Task: estimate the PET-OMat-S (machine-learned potential) result for SbB3N4 [Amm2, No. 38].
Answer: V/N 13 A^3/atom